hexagonal BMg3N3, at 8 GPa
functional: SCAN0
computed band gap: 3.60 eV

Ti4Al3 in P6/mmm, +3% shear strain between [1-100] and [0001]
functional: HISS
computed band gap: 0.00 eV

Ti4TaV3Mn2 in Amm2, +2% uniaxial strain along [100]
functional: HSE
computed band gap: 0.00 eV

Br4CdRb2 in #139, keeping the Rb2CrBr4 lattice
functional: HSE
computed band gap: 3.64 eV

FrKI2 in R-3m
functional: vdW-DF2
computed band gap: 3.16 eV

AsMgPSn in #160
functional: HSE
computed band gap: 0.44 eV

RbMoTeO6 in P312, -0.5% uniaxial strain along [0001]
functional: HSE
computed band gap: 0.00 eV

O2Sr in #15
functional: MS2
computed band gap: 3.73 eV

CsF6RbSn2 in #38
functional: evGW@r2SCAN
computed band gap: 5.23 eV

CuYZn in #12
functional: GGA-PBEsol
computed band gap: 0.00 eV

Ir7Mo in #225
functional: HSEsol
computed band gap: 0.00 eV

VTaCSe2 in P3m1, +1.5% biaxial strain in the (11-20) plane, other dimensions held
functional: HSE06+D3(BJ)
computed band gap: 0.00 eV